First-principles data

| compound | space group | case | theory | remark | result |
|---|---|---|---|---|---|
| La2Ag2O5 | C2/m | mercury-for-silver substitution (Hg_{Ag}), 1 out of 8 | BEEF-vdW | - | density of states N(E) averaged over approximately EF ± 0.4 eV 0.188 states/eV per atom |
| Hf4Ti3N7 | R3m | O substituting for N (site 7 of 7), 14.3% O | HSE03 | - | density of states N(E) averaged over approximately EF ± 0.4 eV 0.340 states/eV per atom |
| HfNb2Mo | P4/mmm | vanadium-for-niobium substitution, 1 out of 16 | r²SCAN | - | density of states N(E) averaged over approximately EF ± 0.4 eV 1.122 states/eV per atom |
| HfTe2 | P63mc | - | mBEEF | doubtful | density of states N(E) averaged over approximately EF ± 0.4 eV 0.192 states/eV per atom |
| Zr5NbCN5 | P4/mmm | neutral zirconium vacancy defect (v_{Zr}) (next to 1 C and 5 N), supercell of 48 atoms | PBEsol | - | density of states N(E) averaged over approximately EF ± 0.4 eV 0.282 states/eV per atom |
| VRhSb | F-43m | neutral V vacancy, 24-atom cell | PBEsol | - | density of states N(E) averaged over approximately EF ± 0.4 eV 0.737 states/eV per atom; spin polarization around the Fermi energy 54.78 %; total magnetic moment per cell 2.985 Bohr magnetons; largest atomic spin magnetic moment 0.601 Bohr magnetons |
| LaRhSiN | P4/nmm | - | HSE06 | - | density of states N(E) averaged over approximately EF ± 0.4 eV 0.267 states/eV per atom |
| Ba2TiFeO6 | Fm-3m | - | r²SCAN | - | density of states N(E) averaged over approximately EF ± 0.4 eV 0.171 states/eV per atom; spin polarization around the Fermi energy 85.92 %; largest atomic spin magnetic moment 3.467 Bohr magnetons |
| Zr2RuGe2 | P4/mbm | neutral germanium vacancy defect (v_{Ge}), supercell of 30 atoms | r²SCAN | - | density of states N(E) averaged over approximately EF ± 0.4 eV 0.503 states/eV per atom |
| YRuGa5 | P4/mmm | neutral Ru-on-Y antisite, 28-atom cell | r²SCAN | - | density of states N(E) averaged over approximately EF ± 0.4 eV 0.448 states/eV per atom |
| CaCu11Si | P-1 | - | r²SCAN | - | density of states N(E) averaged over approximately EF ± 0.4 eV 0.305 states/eV per atom |
| Ca2MgNi2 | P4/mbm | neutral nickel vacancy defect (v_{Ni}), supercell of 30 atoms | LDA | - | density of states N(E) averaged over approximately EF ± 0.4 eV 0.640 states/eV per atom |
| TiSi3TaC5 | P3m1 | neutral interstitial lithium atom (Li_{i}), supercell of 40 atoms | WC | - | density of states N(E) averaged over approximately EF ± 0.4 eV 0.197 states/eV per atom |
| Hf3Si2 | P4/mbm | neutral hafnium vacancy defect (v_{Hf}) (6-fold site), supercell of 30 atoms | r²SCAN | - | density of states N(E) averaged over approximately EF ± 0.4 eV 0.612 states/eV per atom |
| VSnS3Te | P3m1 | - | rVV10 | - | density of states N(E) averaged over approximately EF ± 0.4 eV 0.476 states/eV per atom; spin polarization around the Fermi energy 69.21 %; largest atomic spin magnetic moment 1.240 Bohr magnetons |
| Au5Ag5Sn2 | C2/m | cadmium-for-gold substitution (Cd_{Au}) (next to 7 Ag, 3 Au and 2 Sn), 1 out of 15 | r²SCAN | - | density of states N(E) averaged over approximately EF ± 0.4 eV 0.265 states/eV per atom |